1. SnZnO2 [P4mm], at 0.5 GPa: PBE+D3(BJ) a-axis length 3.866 Å, c 4.366 Å, volumetric mass density 5.498 g cm⁻³, mean distance to the closest neighbouring atom 2.068 Å, minimum first-shell distance around Sn 2.224 Å, longest Sn–neighbour distance in the first coordination sphere 2.224 Å
2. trigonal SiAl2 [No. 164], same cell size and shape as GaAl2: PBE minimum optical phonon frequency ω_min at the Γ point (imaginary modes negative) 68.12 cm^-1